Simulation summary

AgFeCl5 (P21/m) by r2SCAN+rVV10 (remark: the magnetic order is undecided) => magnetic moment per atom 0.57 μ_B/atom
MoBO3 (R-3c) by r2SCAN+U => magnetic moment per atom 0.00 μ_B/atom
SrAg2SiTe4 (I-42m) by HSEsol => magnetic moment per atom 0.00 μ_B/atom
thorium lead carbide (Th6Pb2C) (I4/mmm) by r2SCAN+rVV10 (remark: the magnetic order is undecided) => magnetic moment per atom 0.13 μ_B/atom
YScPdCu intermetallic (P4/nmm) by r²SCAN => magnetic moment per atom 0.00 μ_B/atom
PrThAsTe (R3m) by r2SCAN+rVV10 (remark: 4f moments left out) => magnetic moment per atom 0.00 μ_B/atom
EuSiN2 (P21/c) by r²SCAN => magnetic moment per atom 1.75 μ_B/atom
Cs3VCl2F4 (P4/mmm) by r2SCAN+U => magnetic moment per atom 0.00 μ_B/atom
francium lead fluoride (Fr5Pb2F9) (R32) by r²SCAN => magnetic moment per atom 0.00 μ_B/atom
CaLaY3Si3O13 (P63) by r²SCAN => magnetic moment per atom 0.00 μ_B/atom
UMgOs2 intermetallic (Fm-3m) by GGA-PBE => magnetic moment per atom 0.21 μ_B/atom
Sr2MgMoO6 (I4/m) by r2SCANh => magnetic moment per atom 0.00 μ_B/atom
ZnGeF6 (R-3) by r²SCAN => magnetic moment per atom 0.00 μ_B/atom
Cs2SnSe3 (Cmcm) by r2SCAN+rVV10 => magnetic moment per atom 0.00 μ_B/atom
ThPaSb (P4/nmm) by GGA-PBE => magnetic moment per atom 0.00 μ_B/atom
thallium fluoride (TlF3) (Fm-3m) by HSE => magnetic moment per atom 0.00 μ_B/atom
Li2VTeO6 (P1) by r2SCAN+U => magnetic moment per atom 0.00 μ_B/atom
Ba2AgIO6 (R-3) by HSEsol => magnetic moment per atom 0.00 μ_B/atom
MgZr intermetallic (Pm-3m) by r²SCAN => magnetic moment per atom 0.00 μ_B/atom
scandium cobalt silicide (Sc3CoSi3) (C2/m) by r²SCAN (remark: the magnetic order is undecided) => magnetic moment per atom 0.00 μ_B/atom
ScRhPd8 intermetallic (Amm2) by GGA-PBE => magnetic moment per atom 0.00 μ_B/atom
Be3SbF9 (R3) by r2SCAN+rVV10 => magnetic moment per atom 0.00 μ_B/atom
As (Cmce) by GGA-PBE => magnetic moment per atom 0.00 μ_B/atom
Pt2ZrIn (Fm-3m) by GGA-PBE => magnetic moment per atom 0.00 μ_B/atom
sodium gallium hydride (NaGaH8) (I-4) by r²SCAN => magnetic moment per atom 0.00 μ_B/atom
Lu2TaO4(AsO4) (I-4) by r²SCAN => magnetic moment per atom 0.00 μ_B/atom
AgAsSe2 (R-3m) by r²SCAN => magnetic moment per atom 0.00 μ_B/atom
Ni2Ga (P63/mmc) by r²SCAN => magnetic moment per atom 0.00 μ_B/atom
aluminum chromium molybdenum oxide (Al2CrMoO6) (R3) by HSE => magnetic moment per atom 0.00 μ_B/atom
MnC2O4 (P21/c) by r2SCAN+U+rVV10 => magnetic moment per atom 0.00 μ_B/atom
TmHfNi4 intermetallic (F-43m) by r²SCAN (remark: 4f moments left out) => magnetic moment per atom 0.00 μ_B/atom
K3La2Ta3O12 (P1) by r²SCAN => magnetic moment per atom 0.00 μ_B/atom